First-principles data

With r²SCAN+rVV10, we obtain for ordered RbBa0.5Ca0.5Cl3 (space group P21/c) a formation energy per atom of -2.64 eV/atom. Experiment gives Al(OH)3 (P21/c) a formation enthalpy of -2576.5 kJ/mol for Al2O3(H2O)3, or -1.9074 eV/atom (bayerite, 298 K). With r²SCAN+rVV10, we obtain for gibbsite (Al(OH)3) a formation energy per atom of -1.91 eV/atom. Calculations on Ba8Sb4OF2 (space group I4/mmm) with r²SCAN+rVV10 yield a formation energy per atom of -2.13 eV/atom. Calculations on Li4FeNbPo2O12 (space group P1) with r2SCAN yield a formation energy per atom of -1.69 eV/atom.